HSE06 gives AgAu in P4/nmm (on the lattice of AgIn) a near-Fermi-level density of states (DOS, window half-width ≈ 0.2 eV) of 0.266 states/eV per atom. rVV10 predicts that Ag$_{2}$ZrCl$_{6}$ in No. 148 (under biaxial strain of +2% in the (0001) plane) (remark: without LO-TO splitting) has an ω$_{max}$(Γ) of 310 cm-1. HSE06 gives GaAl2N3 in C222 (remark: doubtful: it includes the strain energy of another functional's geometry) an E$_{f}$ of -1.22 eV/atom. PBEsol+SOC gives VMoSSe₃ in P3m1 a magnetization M of 0.14 μB per atom.